optB88-vdW//rev-vdW-DF2 gives the reaction Co(CH2CHCH2)(CO)3* → Co(CO)3* + CH2CHCH2* on Si-terminated CoSi2(111) precovered with 8.1 H per nm² (1.49 nm² cell) (remark: the same calculation in rev-vdW-DF2 missed its lab check on clean surfaces' barriers; the layer has a lower arrangement that the search missed; a lower path may have been missed) a forward activation barrier from the adsorbed reactant of 0.49 eV.

r2SCAN+rVV10//rev-vdW-DF2 gives the reaction AlCl2* → AlCl* + Cl* on Al/Co-terminated CoAl(110) precovered with 5.5 P per nm² (0.91 nm² cell) (remark: the same calculation in rev-vdW-DF2 missed its lab check on clean surfaces' barriers; the energy of spin polarization is rev-vdW-DF2's; the program warned about an electronic state; the saddle has no imaginary mode on a rigid slab; the surface itself rearranges; the slab's lower magnetic state isn't used) a forward activation barrier from the adsorbed reactant of 1.09 eV.

RPBE//rev-vdW-DF2 predicts that CH3CH2OH* dissociation to CH3CHOH* + H* on Cl/Ir(111) with 7.8 Cl atoms/nm² (cell cross-section 1.03 nm^2) (remark: the layer rearranges into a higher form than its reference, and a lower one may exist; the search may have missed a lower arrangement of the layer; the barrier may be too low, as DFT didn't follow the whole path; the reactant is unbound in this method, so this means little; the top lies below the separated reactants or products) has a forward activation barrier from the adsorbed reactant of 0.97 eV.

r2SCAN+rVV10//rev-vdW-DF2 predicts that the reaction CH3CH(CH3)OH* → CH3C(CH3)OH* + H* on Rh(111) precovered with 6.0 Cl per nm² (1.01 nm² cell) (remark: the same calculation in rev-vdW-DF2 missed its lab check on clean surfaces' barriers; the barrier may be too high, as the path starts above the reactants' lowest state; the barrier may be too low, as DFT didn't follow the whole path; the slab's lower magnetic state isn't used) has a forward activation barrier from the adsorbed reactant of 1.17 eV.

rev-vdW-DF2 predicts that SiH2Cl2* → SiH2Cl* + Cl* on Ru/Si-terminated CsCl-type RuSi(110) with 7.2 Cl/nm² preadsorbed (cell cross-section 0.97 nm^2) (remark: this method missed its lab check on clean surfaces' barriers; the layer rearranges into a higher form than its reference, and a lower one may exist; the saddle has no imaginary mode on a rigid slab; the surface itself rearranges; the saddle is mainly another motion than the bond's breaking) has a forward activation barrier from the adsorbed reactant of 0.77 eV.

optB88-vdW//rev-vdW-DF2 gives the reaction Ru(Me-amd)2(CO)2* → Ru(CH3NC(CH3)NCH2)(Me-amd)(CO)2* + H* on Ru(0001) precovered with 10.1 H per nm² (1.59 nm² cell, Me-amd: N,N'-dimethylacetamidinate) (remark: the same calculation in rev-vdW-DF2 missed its lab check on clean surfaces' barriers; a stray imaginary mode, so a lower structure may lie near; the search may have missed a lower arrangement of the layer) a forward activation barrier from the adsorbed reactant of 0.72 eV and an apparent activation energy relative to the gas-phase reactant of -2.85 eV.

RPBE//rev-vdW-DF2 gives splitting of chemisorbed Al(CH3)F into adsorbed Al(CH3) and a fluorine adatom on Al-terminated Ni2Al3(10-11) a forward activation barrier from the adsorbed reactant of 0.32 eV.

RPBE//rev-vdW-DF2 gives the carbon-depositing step CHCHC* → C2H2* + C* on aluminum-terminated NiAl(100) a forward activation barrier from the adsorbed reactant of 1.02 eV.